DFT results

Compound & Symmetry & Functional & Remark & Highest-frequency Γ mode without LO–TO splitting [1/cm] \\
\hline
tetragonal Mg$_2$ScSn & P4/mmm, #123 & DFT-LDA & without LO-TO splitting & 278 \\